- a Ge vacancy near the interface of SiO2 on Si0.75Ge0.25(001) strained to Si, 6.1 Å into the Si0.75Ge0.25 from interface 2, at a site bonded to 1 Ge + 3 Si: HSE06 hybrid DFT (remark: one site in one model) net spin magnetic moment in charge state -2 0.00 μB, shortest Si–Si internuclear distance across the vacancy with defect charge q = -2 2.65 Å
- V_O + 2 H near the m-HfO₂(001)/a-SiO₂ interface, z = 2.0 Å into amorphous SiO₂, with z = 0 at interface 1: HSE06 hybrid DFT (remark: one site in one model; the passivant doesn't stay bonded at the defect) net spin magnetic moment in charge state +4 0.00 μB
- interstitial O near the interface of SiO₂ on the polar faces of 4H-SiC, 7.2 Å deep on the 4H-SiC side of interface 1, Si-face 4H-SiC(0001)/SiO₂, 1 C + 2 Si bonds at q = +2, 4 Si bonds at q = -2: HSE06 hybrid DFT (remark: one site in one model) net spin magnetic moment in charge state +2 0.00 μB, O–C bond length, the shortest bond of the O atom, in charge state +2 1.318 Å, IAO-based partial atomic charge on O at total charge +2 -0.50 e
- As vacancy in the interfacial region between Al₂O₃ and the In-terminated InAs(001) substrate, site 2.0 Å inside InAs from interface 1, where the upper (001) face of InAs, terminated by cations, meets Al₂O₃, with 4 In nearest neighbours: HSE06 hybrid DFT (remark: one site in one model) net spin magnetic moment in charge state -2 1 μB, shortest In–In internuclear distance across the vacancy with defect charge q = -2 2.95 Å, largest Hirshfeld-projected spin on any one atom, an In atom, charge state -2 0.19 μB
- interstitial O near the interfaces of the Hf₀.₅Zr₀.₅O₂/SiO₂ stack on Si(001), 1.5 Å into the amorphous SiO2 from interface 3, the second interface of SiO2 with Hf0.5Zr0.5O2, bonded to 1 O + 1 Si at charge 0, bonded to 2 Si at charge -2: HSE06 hybrid DFT (remark: one site in one model) net spin magnetic moment in charge state 0 0.00 μB, nearest-neighbour distance of the O atom (O–O), q = 0 1.450 Å, IAO-based partial atomic charge on O at total charge 0 -0.46 e
- one N atom on free-standing monolayer h-BN with a four-atom hole (one B and its three neighbours), at the transition state for passing through: HSE06-D3(BJ) on r2SCAN+rVV10 geometries (remark: bonds of the sheet break open; changing places with one of the sheet's atoms may be far easier) total magnetic moment 1 μB, computed E_LUMO − E_HOMO at Γ (68 sheet atoms per periodic cell) 2.69 eV
- one fluorine atom on free-standing monolayer hexagonal BN with a four-atom pore made by removing one N and its three neighbours, at the transition state for permeation: rev-vdW-DF2 on r2SCAN+rVV10 geometries (remark: bonds of the sheet break open) total magnetic moment 1 μB
- an N dangling bond (backed by three Ga) with O in place of the N near the interface of HfO2 on GaN(0001), 1.2 Å into the GaN from interface 2, the N face, (000-1), of GaN against HfO2: HSE06 hybrid DFT (remark: one site in one model) net spin magnetic moment in charge state 0 0.00 μB, O–Ga bond length, the shortest bond of the O atom, in charge state 0 1.928 Å, IAO-based partial atomic charge on O at total charge 0 -0.75 e
- N dangling bond backed by three Ga, with the N replaced by S, near the SiO₂/polar GaN interfaces, distance from interface 2 1.1 Å, within GaN, (0001̄) N-face in contact with SiO₂: HSE06 hybrid DFT (remark: one site in one model) net spin magnetic moment in charge state 0 0.00 μB, S–Ga bond length, the shortest bond of the S atom, in charge state 0 2.219 Å, IAO-based partial atomic charge on S at total charge 0 -0.12 e
- F-decorated O vacancy near the SiO₂/Si(001) interface in model 3, Si side of interface 1, d = 0.3 Å: HSE06 hybrid DFT (remark: one site in one model) net spin magnetic moment in charge state -1 0.00 μB, F–Si bond length, the shortest bond of the F atom, in charge state -1 1.617 Å, IAO-based partial atomic charge on F at total charge -1 -0.55 e
- a Ge vacancy near the interface of pseudomorphic Si on Si0.75Ge0.25(001), 7.5 Å into the Si0.75Ge0.25 from interface 1, at a site bonded to 2 Ge + 2 Si: HSE06 hybrid DFT (remark: one site in one model) net spin magnetic moment in charge state 0 0.00 μB, shortest Ge–Ge internuclear distance across the vacancy with defect charge q = 0 3.18 Å
- In vacancy near the interface of Al₂O₃ on cation-terminated In₀.₅Ga₀.₅As(001), 3.3 Å into the In0.5Ga0.5As from interface 2, the lower cation-terminated (001) face of In0.5Ga0.5As against Al2O3, at a site bonded to 4 As: HSE06 hybrid DFT (remark: one site in one model; the defect moves or rebonds away from this site) net spin magnetic moment in charge state -1 0.00 μB, shortest As–As internuclear distance across the vacancy with defect charge q = -1 3.82 Å
- N vacancy with added H near the interface of Si₃N₄ on the polar faces of Al₀.₂₅Ga₀.₇₅N, site in Al₀.₂₅Ga₀.₇₅N, distance to interface 1 = 1.4 Å, Al₀.₂₅Ga₀.₇₅N(0001) metal face next to Si₃N₄: HSE06 hybrid DFT (remark: one site in one model) net spin magnetic moment in charge state 0 0.00 μB, H–Ga bond length, the shortest bond of the H atom, in charge state 0 1.614 Å, IAO-based partial atomic charge on H at total charge 0 -0.18 e
- O vacancy with added N near the amorphous HfO₂/amorphous In₃GaZn₂O₈ interface, z = 6.4 Å into amorphous In₃GaZn₂O₈, with z = 0 at interface 1: HSE06 hybrid DFT (remark: one site in one model; the defect moves or rebonds away from this site; its depth differs with its charge) net spin magnetic moment in charge state +4 1 μB, N–O bond length, the shortest bond of the N atom, in charge state +4 1.304 Å, IAO-based partial atomic charge on N at total charge +4 0.03 e, largest Hirshfeld-projected spin on any one atom, an N atom, charge state +4 0.56 μB
- an N dangling bond (backed by three Al) with added F near the interface of Al2O3 on Al0.25Ga0.75N(0001), 1.3 Å into the Al0.25Ga0.75N from interface 2, the N face, (000-1), of Al0.25Ga0.75N against Al2O3: HSE06 hybrid DFT (remark: one site in one model; the passivant doesn't stay bonded at the defect; the defect moves or rebonds away from this site) net spin magnetic moment in charge state -1 1 μB, F–Al bond length, the shortest bond of the F atom, in charge state -1 1.978 Å, IAO-based partial atomic charge on F at total charge -1 -0.50 e, largest Hirshfeld-projected spin on any one atom, an N atom, charge state -1 0.70 μB
- a Ga vacancy near the interface of pseudomorphic In0.5Ga0.5As on InP(001), 2.3 Å into the In0.5Ga0.5As from interface 1, at a site bonded to 4 As: HSE06 hybrid DFT (remark: one site in one model; the defect moves or rebonds away from this site) net spin magnetic moment in charge state 0 1 μB, shortest As–As internuclear distance across the vacancy with defect charge q = 0 2.49 Å, largest Hirshfeld-projected spin on any one atom, an In atom, charge state 0 0.26 μB
- an O vacancy with added N near the interface of SiO2 on the polar faces of Al0.25Ga0.75N, 1.0 Å into the amorphous SiO2 from interface 1, the metal face, (0001), of Al0.25Ga0.75N against SiO2: HSE06 hybrid DFT (remark: one site in one model) net spin magnetic moment in charge state +2 1 μB, N–O bond length, the shortest bond of the N atom, in charge state +2 1.354 Å, IAO-based partial atomic charge on N at total charge +2 -0.30 e, largest Hirshfeld-projected spin on any one atom, an N atom, charge state +2 0.62 μB
- C on O's site with added F near the interface of amorphous HfO2 on amorphous In2O3, 2.3 Å into the amorphous In2O3 from interface 1: HSE06 hybrid DFT (remark: one site in one model) net spin magnetic moment in charge state +5 0.00 μB
- Al₂O₃/GaN(0001) with Ga_Al near the interface, a-Al₂O₃/GaN(0001) Ga-face, interface 1, 2.2 Å into the a-Al₂O₃, site bonded to 5 O: HSE06 hybrid DFT (remark: one site in one model) net spin magnetic moment in charge state 0 0.00 μB, Ga–O bond length, the shortest bond of the Ga atom, in charge state 0 1.874 Å, IAO-based partial atomic charge on Ga at total charge 0 1.14 e
- Zn on S's site in free-standing monolayer 2H-WS2: HSE06 hybrid DFT (remark: such sites, shapes and spins missed their lab check) N_↑ − N_↓ (q = -1) 1 μB, d(Zn–W) to the nearest neighbour at q = -1 2.57 Å, net Bader charge of Zn in the -1 charge state 0.33 e
- N on O's site near the interface of amorphous HfO2 on amorphous InGa3Zn2O8, 0.6 Å into the amorphous InGa3Zn2O8 from interface 1, at a site bonded to 1 Ga + 1 Hf + 1 Zn: HSE06 hybrid DFT (remark: one site in one model) net spin magnetic moment in charge state -1 0.00 μB, N–Ga bond length, the shortest bond of the N atom, in charge state -1 1.884 Å, IAO-based partial atomic charge on N at total charge -1 -1.18 e
- O vacancy complexed with added hydrogen near the interface of a GeO₂ film with its Ge(001) substrate, z = 0.4 Å into amorphous GeO₂, with z = 0 at interface 1: HSE06 hybrid DFT (remark: one site in one model; the passivant doesn't stay bonded at the defect) net spin magnetic moment in charge state -1 0.00 μB, H–O bond length, the shortest bond of the H atom, in charge state -1 0.979 Å, IAO-based partial atomic charge on H at total charge -1 0.38 e
- Mo_Al near the amorphous Al₂O₃/MoS₂ monolayer heterointerface, within a-Al₂O₃, 2.0 Å beyond interface 1, first shell of 4 O: HSE06+D3(BJ) (remark: one site in one model; the defect moves or rebonds away from this site) net spin magnetic moment in charge state +2 1 μB, Mo–O bond length, the shortest bond of the Mo atom, in charge state +2 1.781 Å, IAO-based partial atomic charge on Mo at total charge +2 1.83 e, largest Hirshfeld-projected spin on any one atom, an Mo atom, charge state +2 0.81 μB
- V_Ga near the Al₂SiO₅/GaN(0001) interface, 6.1 Å into GaN from interface 1, Ga-face GaN (0001) / Al₂SiO₅, 4-fold N coordination: HSE06 hybrid DFT (remark: one site in one model; the defect moves or rebonds away from this site) net spin magnetic moment in charge state +4 1 μB, shortest N–N internuclear distance across the vacancy with defect charge q = +4 1.42 Å, largest Hirshfeld-projected spin on any one atom, an N atom, charge state +4 0.42 μB
- extra O atom at an interstitial site near the amorphous Al₂O₃/amorphous InGaZn₄O₇ interface, at a depth of 5.7 Å in amorphous InGaZn₄O₇ from interface 1, bonded to 1 Ga + 2 Zn for q = +1 and to 3 Ga for q = -2: HSE06 hybrid DFT (remark: one site in one model; the defect moves or rebonds away from this site) net spin magnetic moment in charge state 0 0.00 μB, O–Ga bond length, the shortest bond of the O atom, in charge state 0 1.789 Å, IAO-based partial atomic charge on O at total charge 0 -1.12 e
- single B atom on a pristine freestanding 1H-WS₂ monolayer, at the transition state for permeation: RPBE-D3(0) on r2SCAN+rVV10 geometries (remark: bonds of the sheet break open) total magnetic moment 1 μB
- vacant Ge site near the boundary between SiO₂ and a Ge(001) substrate, 3.4 Å into the Ge from interface 1, at a site bonded to 4 Ge: HSE06 hybrid DFT (remark: one site in one model) net spin magnetic moment in charge state +1 1 μB, shortest Ge–Ge internuclear distance across the vacancy with defect charge q = +1 3.04 Å, largest Hirshfeld-projected spin on any one atom, an Ge atom, charge state +1 0.37 μB
- regular Si atom (as a self-trapping site) near the interface of SiO2 on Si3N4, within a-Si₃N₄, 5.4 Å beyond interface 1, first shell of 4 N: HSE06 hybrid DFT (remark: one site in one model; the carrier is trapped on other atoms nearby) net spin magnetic moment in charge state -1 1 μB, largest Hirshfeld-projected spin on any one atom, an Si atom, charge state -1 0.51 μB
- O dangling bond (backed by one Si) with added H near the interface of amorphous SiO2 on monolayer MoS2, z = 1.5 Å into amorphous SiO₂, with z = 0 at interface 1: HSE06+D3(BJ) (remark: one site in one model) net spin magnetic moment in charge state 0 0.00 μB
- O vacancy with added N near the amorphous La₂O₃/amorphous SiO₂ interface, z = 0.5 Å into amorphous La₂O₃, with z = 0 at interface 1: HSE06 hybrid DFT (remark: one site in one model) net spin magnetic moment in charge state +3 0.00 μB, N–O bond length, the shortest bond of the N atom, in charge state +3 1.215 Å, IAO-based partial atomic charge on N at total charge +3 -0.13 e
- silicon vacancy with 2 added hydrogen atoms near the interface of Si₄O₅N₂ on silicon(001), Si side of interface 1, d = 1.0 Å: HSE06 hybrid DFT (remark: one site in one model) net spin magnetic moment in charge state +1 1 μB, largest Hirshfeld-projected spin on any one atom, an Si atom, charge state +1 0.52 μB
- an O vacancy with added N near the interface of La-doped HfO2/SiO2 on Si(001), 0.2 Å into the amorphous HfO2 from interface 2, the first interface of SiO2 with HfO2: HSE06 hybrid DFT (remark: one site in one model) net spin magnetic moment in charge state +1 0.00 μB, N–O bond length, the shortest bond of the N atom, in charge state +1 1.629 Å, IAO-based partial atomic charge on N at total charge +1 -0.61 e